When a pair made of a Ge-for-Al substitution and the O self-interstitial in α-Al2O3 (charge 0, spin 1/2, about C1 symmetry, nucleus: O with 1 O at 1.85 Å and 3 Al at 1.85 to 2.01 Å, part of the defect and with the most spin) is calculated with HSE06 (remark: this charge is never the stable one), the isotropic ¹⁷O hyperfine coupling a is -58.6 MHz, the axial ¹⁷O hyperfine coupling b (A∥ = a + 2b) is -91.5 MHz, the quadrupole coupling eQVzz/h of ¹⁷O is -6.63 MHz, the field-gradient asymmetry η is 0.50, the net spin on the atom (in its Voronoi cell) is 0.514 electrons and the net s spin on the atom (in its PAW sphere) is 0.011 electrons.